Computed values

PBEsol ΔSCF on r2SCAN+rVV10 geometries gives a surface Ru atom (bonded to 9 Ru, and to N of the adsorbate; 1.1 Å below the adsorbate-free surface's top heavy atom; one of 2 alike) beside intact adsorbed Zr(NMe2)4 on Ru(0001), with a quarter layer of O in hcp hollows (2×2) (coverage 0.99 per nm²) (remark: its lab check passed, but had no case like this) a core-level Ru 3d5/2 binding energy (from the Fermi level, calibrated to one measured line) of 279.74 eV and a core-level Ru 3d5/2 binding-energy shift (relative to the substrate's own line) of -0.25 eV.